Computed values

Q: What does DFT-HSE06 give for Sc on Hf's site next to interstitial H in HfO2 (Pca21) (charge -1, spin 1/2, about C1 symmetry, nucleus: Hf with 7 O at 2.04 to 2.26 Å, 2.6 Å from the atom with the most spin) (remark: this charge is never the stable one; the electron may be partly the host's own)?
A: The spin density integrated over the atom's Voronoi cell is 0.190 electrons, the integrated s spin density inside the atomic PAW sphere is 0.002 electrons, the local p-channel spin population (PAW-sphere projection) is 0.005 electrons and the integrated d spin density inside the atomic PAW sphere is 0.172 electrons.

Task: estimate the HSE06 on r²SCAN geometries result for an O atom (bonded to 3 In and 1 Zn; 3.16 Å from the defect) at an O vacancy with one H 3.6 Å away (charge -1; as H on metal; the missing O was bonded to 3 In and 1 Ga; the metals nearest to the vacant site are Zn at 1.5 Å, Ga at 1.6 Å, In at 2.5 Å, Zn at 2.8 Å and Zn at 3.5 Å) in amorphous In-Ga-Zn oxide (In:Ga:Zn = 3:1:2) (remark: such values missed their lab check; a learned potential made the glass; it may ionize in a larger cell; metals trap two of the electrons, and in HSE06 such forms are almost never as stable as charge +1).
Answer: ¹⁷O quadrupolar coupling constant C_Q -2.20 MHz